DFT-PBEsol gives Sr2Au3Ge (R-3m) (-0.75% biaxial strain in the (0001) plane) a frequency of the lowest Γ-point optical mode (negative values denote imaginary frequencies) of 42.55 1/cm.

HISS predicts that HfIn2Sn (I-4m2) has a frequency of the lowest Γ-point optical mode (negative values denote imaginary frequencies) of 72.79 1/cm.

DFT-PBEsol gives Sc2Se3 (Pnma) (+4.5% biaxial strain in the (001) plane) a frequency of the lowest Γ-point optical mode (negative values denote imaginary frequencies) of 57.70 1/cm.

DFT-r2SCAN gives ScLiSTe (P3m1, #156) (at the lattice parameters of LiLuSTe) a frequency of the lowest Γ-point optical mode (negative values denote imaginary frequencies) of 107.5 1/cm.

r2SCAN+D3(BJ) predicts that SbAsS2F2 (Pmn21, #31) has a frequency of the lowest Γ-point optical mode (negative values denote imaginary frequencies) of -196.1 1/cm.

DFT-HSE06 predicts that Tl2SiSe3 (P-1) has a frequency of the lowest Γ-point optical mode (negative values denote imaginary frequencies) of 22.90 1/cm.

rVV10 predicts that KPN2 (Fd-3m) has a frequency of the lowest Γ-point optical mode (negative values denote imaginary frequencies) of -253.0 1/cm.

DFT-r2SCAN predicts that the sodium mercury fluoride Na3HgF6 (R3, #146) (at 4 gigapascals) has a frequency of the lowest Γ-point optical mode (negative values denote imaginary frequencies) of 52.42 1/cm.

DFT-PBEsol predicts that barium indate (Ima2, #46) (+2% biaxial strain parallel to (001), zero out-of-plane strain) has a frequency of the lowest Γ-point optical mode (negative values denote imaginary frequencies) of 73.99 1/cm.

SevenNet-0 (machine-learned potential) gives Ba3ZnN2O (P4/mmm) a frequency of the lowest Γ-point optical mode (negative values denote imaginary frequencies) of -50.97 1/cm.

SevenNet-l3i5 (machine-learned potential) gives Sn2GeSi9 (P3m1, #156) (+2.4% axial strain along [0001] at fixed cross-section) a frequency of the lowest Γ-point optical mode (negative values denote imaginary frequencies) of 38.32 1/cm.

DFT-HSE06 gives the silver manganese lead selenide Ag2MnPbSe4 (I-42m, #121) a frequency of the lowest Γ-point optical mode (negative values denote imaginary frequencies) of 34.87 1/cm.

DFT-r2SCAN predicts that ZnHgTeSe (Cm) has a frequency of the lowest Γ-point optical mode (negative values denote imaginary frequencies) of 17.79 1/cm.

DFT-r2SCAN predicts that Zn2Hg3Se2Te3 (R3m, #160) has a frequency of the lowest Γ-point optical mode (negative values denote imaginary frequencies) of 15.12 1/cm.

rVV10 predicts that LuHI (R-3m, #166) has a frequency of the lowest Γ-point optical mode (negative values denote imaginary frequencies) of 47.55 1/cm.

DFT-PBEsol gives SnB2TiO6 (R-3, #148) ((11-20) plane strained biaxially by -0.8%) a frequency of the lowest Γ-point optical mode (negative values denote imaginary frequencies) of 35.99 1/cm, a ⟨ε∞⟩ of 5.984 and a long-wavelength refractive index n∞ averaged over polarisation directions of 2.446.